Calculated properties

## Sn5Ge5Si2 (space group P3m1), Pb substituting for Ge (site 1 of 5), 1 in 15
mBEEF results
theoretical gap between filled and empty levels: 0.000 eV

## monoclinic NbCl3I (space group C2/m), selenium on the chlorine site (Se_Cl) (2-fold site), 1 in 18
LC-ωPBE results
theoretical gap between filled and empty levels: 5.878 eV
net spin moment of the cell: 1 μB
largest spin moment on one atom: 0.702 μB

## hexagonal Sc3Pd2Al3Si (scandium palladium aluminum silicide) (space group P-62m)
GGA-PBEsol results
bulk modulus: 110 GPa

## LaHS2 (space group P21/m)
HSE06 hybrid DFT results
theoretical widest gap near the Fermi level: 3.419 eV
theoretical gap between filled and empty levels: 3.419 eV

## monoclinic K2ScBiTe4 (potassium scandium bismuth telluride) (space group P2/m), tin on the bismuth site (Sn_Bi), 1 in 4
r2SCAN meta-GGA results
remark: doubtful: the moment doesn't fit the electron count, so bands are partly filled on this k-mesh
net spin moment of the cell: 0.674 μB
largest spin moment on one atom: 0.101 μB

## orthorhombic Ag-Rh-Pt compound Ag2Rh2Pt5 (space group Imm2)
DFT-LDA results
density of states within about 0.4 eV of the Fermi level: 1.430 states/eV per atom

## rhombohedral Mg-In-Ga compound Mg6In8Ga (space group R-3)
GGA-PBEsol results
volume: 23.5 Å³/atom

## monoclinic ordered Hf0.25Zr0.5Ti0.25Te2 (space group P2/m), bromine on the tellurium site (Br_Te) (next to 1 Ti and 2 Zr), 1 in 16
rVV10 results
substitution energy: -1.07 eV

## hexagonal Th-Pt-Al compound ThPtAl(10-10) (space group P-62m), 12.5 Å film
HSE06 hybrid DFT results
theoretical band gap: 0.00 eV

## monoclinic PbGeI4 (space group C2/m)
r2SCAN+rVV10 results
theoretical smallest direct gap: 2.342 eV

## NaLiPo (space group P4/nmm), Sb substituting for Po, 1 in 8
HSE06 hybrid DFT results
theoretical widest gap near the Fermi level: 1.204 eV
theoretical gap between filled and empty levels: 0.000 eV

## orthorhombic Ti3Ge (titanium germanide) (space group Cmcm)
PET-MAD-S 1.6 (machine-learned potential) results
volume: 16.0 Å³/atom

## Mg2La4HgSn (space group Pmmm)
HISS results
theoretical band gap: 0.00 eV

## hexagonal Ba3AlN3 (barium aluminum nitride) (space group P63/m), neutral missing barium atom (v_Ba), 42-atom cell
DD-r2SCANH results
largest spin moment on one atom: 0.655 μB

## hexagonal Y-Fe-In compound Y6FeIn2 (space group P-62m), aluminum on the indium site (Al_In), 1 in 6
r2SCAN meta-GGA results
substitution energy: 0.60 eV

## cubic SnO2 (tin oxide) (space group Fd-3m), (001) slab, 4.5 Å film
DFT-LDA results
theoretical band gap: 1.31 eV
experiment: bulk SnO2 (tetragonal, P42/mnm): band gap 3.6 eV

## Hf2RuAl3 (space group R-3m), neutral C interstitial, 24-atom cell
TPSS results
density of states within about 0.4 eV of the Fermi level: 0.665 states/eV per atom

## tetragonal Ru-Co-Cu-Al compound Ru2CoCu2Al5 (space group P4mm), neutral aluminum on the ruthenium site (Al_Ru) (next to 8 Al, 1 Co and 5 Ru), 40-atom cell
WC results
density of states within about 0.4 eV of the Fermi level: 0.299 states/eV per atom
spin polarisation near the Fermi level: 0.91 %
net spin moment of the cell: 1.661 μB
largest spin moment on one atom: 0.506 μB

## monoclinic Ru-Ir-Co compound Ru2Ir3Co2(100) (space group C2/m), 13.0 Å film
GGA-PBEsol results
work function: 4.94 eV

## hexagonal Y3InO (yttrium indium oxide) (space group P63/mmc), neutral missing indium atom (v_In), 30-atom cell, from the pure elements
HSE06 hybrid DFT results
remark: doubtful: it includes the strain energy of another functional's geometry
formation energy: 4.39 eV

## tetragonal Pd6ZnSi (palladium zinc silicide) (space group I4/mmm), (100) slab, 8.1 Å film
HSE06 hybrid DFT results
density of states within about 0.2 eV of the Fermi level: 0.375 states/eV per atom

## Co2Ni3As2 (cobalt nickel arsenide), (010) film, about 11 Å thick (on the ordered crystal's own axes)
N12 results
density of states within about 0.2 eV of the Fermi level: 1.012 states/eV per atom
spin polarisation near the Fermi level: -24.46 %
largest spin moment on one atom: 1.105 μB

## orthorhombic ordered Cd0.4Zn0.6S0.8Se0.2(100) (space group Imm2), 7.9 Å film
HSE06 hybrid DFT results
electron affinity: 3.63 eV

## triclinic IrRh3P8 (iridium rhodium phosphide) (space group P1)
HSE06 hybrid DFT results
volume: 14.8 Å³/atom

## tetragonal RhPdAs (rhodium palladium arsenide) (space group P4/nmm), (100) slab, 7.7 Å film
GGA-PBEsol results
density of states within about 0.2 eV of the Fermi level: 0.534 states/eV per atom

## ZnSnBi2 (space group I-42d), (110) surface, 4.6 Å film
HSE12s results
theoretical band gap: 0.69 eV

## orthorhombic BiAsS3(001) (space group Pnma), 6.5 Å film
HISS results
theoretical smallest direct gap: 2.562 eV

## orthorhombic Ba-Au-Sn compound Ba2Au2Sn (space group Immm)
HSEsol results
density of states within about 0.2 eV of the Fermi level: 0.247 states/eV per atom

## orthorhombic ordered Ga0.5Al0.5N(010) (space group Pna21), 9.4 Å film
HSE06 hybrid DFT results
theoretical smallest direct gap: 3.702 eV

## ScTi2Co3 (space group P4/mmm), Ir substituting for Co (13-fold site), 1 in 12
r2SCAN meta-GGA results
substitution energy: -1.40 eV

## BaTiBi3 (space group P63/mmc)
GGA-PBEsol results
formation energy: -0.49 eV/atom

## tetragonal BaRh2P2 (barium rhodium phosphide) (space group I4/mmm), iridium on the rhodium site (Ir_Rh), 1 in 10
DFT-LDA results
density of states within about 0.4 eV of the Fermi level: 0.657 states/eV per atom